trigonal TaMo₂ (#164), V(Mo)⁰ (next to 8 Mo), 36 atoms/cell; DFT-HSE06; mean density of states in a window of roughly ±0.4 eV centred on E_F 0.514 states/eV per atom
tetragonal ScFeC₂(100) surface (#129), 9.9 Å thick film; DFT (LDA); magnetization M 0.4 μ_B/atom